Simulation summary

Crystal	Space group	Theory	E_f [eV atom⁻¹]
orthorhombic NaLiTa2O6	Pmm2	SevenNet-0 (machine-learned potential)	-2.68